First-principles data

Formula & Symmetry & Case & Theory & Remark & Result \\
\hline
tetragonal perovskite barium titanate & - & Au substitutional on Ba (AuBa) & r²SCAN & the perfect host is probably unstable at 0 K & net atomic charge of Au from Bader analysis, defect charge state +1 1.12 e; net atomic charge of Au from Bader analysis, defect charge state -1 0.56 e \\
ScAl$_7$N$_8$ & Cm, monoclinic & Au substitutional on Sc (AuSc), chemically ordered alloy & r²SCAN & - & net atomic charge of Au from Bader analysis, defect charge state +2 0.80 e; net atomic charge of Au from Bader analysis, defect charge state +1 0.66 e; net atomic charge of Au from Bader analysis, defect charge state 0 0.50 e; net atomic charge of Au from Bader analysis, defect charge state -1 0.27 e; net atomic charge of Au from Bader analysis, defect charge state -2 -0.01 e \\
MgZnO$_2$ & Pmc2$_1$, orthorhombic & Au substitutional on Mg (AuMg), chemically ordered alloy & r²SCAN & - & net atomic charge of Au from Bader analysis, defect charge state +2 1.11 e; net atomic charge of Au from Bader analysis, defect charge state 0 0.61 e; net atomic charge of Au from Bader analysis, defect charge state -1 0.25 e \\
Ga$_3$AlP$_4$ & P$\bar{4}$3m, cubic & Au substitutional on Al (AuAl), chemically ordered alloy & r²SCAN & this charge state isn't settled & net atomic charge of Au from Bader analysis, defect charge state +1 -0.12 e; net atomic charge of Au from Bader analysis, defect charge state 0 -0.15 e \\
cubic Sc2O3 & Ia-3 & interstitial Au & r²SCAN & this charge state isn't settled & net atomic charge of Au from Bader analysis, defect charge state +3 1.03 e \\